When C_Si at the C core of the vacancy-type Frank partial in CSi in P6<sub>3</sub>mc (4H polytype, b = 1/4[0001], line direction ⟨11-20⟩, fault plane (0001), lowest-energy core found, one defect every 12.3 Å along the line) is calculated with r²SCAN (remark: not checked against measurements), the ε(+2/+1) − E<sub>VBM</sub>,bulk at the core is 0.79 eV and the ε(+1/0) − E<sub>VBM</sub>,bulk at the core is 1.02 eV.
We ran r²SCAN on the Zn vacancy at the Se core of the 30° Shockley partial in ZnSe in F-43m (Burgers vector 1/6⟨112⟩, line along ⟨110⟩, glide plane (111), lowest core structure found, one defect per 16.0 Å of line) (remark: not checked against measurements) and found that its ε(0/-2) − E<sub>VBM</sub>,bulk at the core is 1.36 eV, its (0/-1) transition level above the bulk valence band maximum for the defect in bulk material is 0.16 eV and its (-1/-2) transition level above the bulk valence band maximum for the defect in bulk material is 0.46 eV.